According to DFT-PBEsol, Ru3Pd3Ge2Si (Amm2) has an electronic density of states near the Fermi level (within about 0.2 eV) of 0.681 states/eV per atom, a modulus of rigidity (Hill average) of 55.89 GPa, a Young's modulus (Voigt–Reuss–Hill average) of 154.0 GPa, a Poisson's ratio (Hill) of 0.378, a longitudinal sound speed in the polycrystalline material of 5.242 km/s and a transverse acoustic velocity vT in polycrystalline form of 2.324 km/s.

According to DFT-PBEsol, Ga2Al2P3N (P3m1) has a bulk modulus B0 of 94 GPa.

At the rVV10 level, ordered W0.25Mo0.75Te2 (#44) (-1.5% biaxial strain in the (010) plane) shows a calculated direct gap Eg,dir of 0.844 eV.

At the rVV10 level, SnBeSe2 (#186) shows a lowest ω_opt(Γ) (< 0 if imaginary) of 20.35 1/cm.

At the DFT-PBEsol level, Ti5WC3 (P3m1) (remark: without LO-TO splitting) shows a highest-frequency Γ mode without LO–TO splitting of 668 1/cm.

According to N12, SrPdF6 (#148) has a static dielectric constant κ of 5.

According to DFT-PBEsol, B4PAs2Sb (#25) (remark: doubtful) has a static dielectric constant κ of 11.

At the DFT-PBEsol level, Zr2RhZn (#225) shows a calculated electronic band gap of 0.0 eV.

At the DFT-PBEsol level, half-Heusler HfIrSb (#216) shows an elastic stiffness constant C44 of 81.30 GPa, a Poisson's ratio (Hill) of 0.306, a longitudinal sound speed in the polycrystalline material of 4.536 km/s, a transverse acoustic velocity vT in polycrystalline form of 2.400 km/s and a Debye characteristic temperature from elastic data of 291.9 K.

According to rVV10, Zr3S5Te (#156) (+3% uniaxial strain along [11-20]) has a lowest ω_opt(Γ) (< 0 if imaginary) of 21.10 1/cm.

At the MACE-MPA-0 (machine-learned potential) level, La2ZrInO (#123) shows an enthalpy of formation of -1.3 eV per atom.

According to vdW-DF3-opt1, ordered Mg0.2Cd0.8S0.4Se0.6 (#160) has a V/N of 27 Å³ per atom.

At the DFT-PBEsol level, CsTaF3 (#221) shows a V/N of 16 Å³ per atom.

At the DFT-PBEsol level, ordered ScSe0.5S0.5 (#166) shows a lowest ω_opt(Γ) (< 0 if imaginary) of 171.4 1/cm, a basal-plane resistivity due to electron-phonon scattering at 300 K of 28.55 μΩ cm, a phonon-induced electrical resistivity in the c direction at 300 K of 69.73 μΩ cm, an e-ph coupling constant of 0.432 and a conduction-electron mean free path at 300 K of 4.685 nm.

At the DFT (LDA) level, Ni2B (#140) (at 3 GPa) shows an electronic density of states near the Fermi level (within about 0.2 eV) of 0.600 states/eV per atom.

At the DFT (r2SCAN) level, WTiN (#12) shows a V/N of 12 Å³ per atom.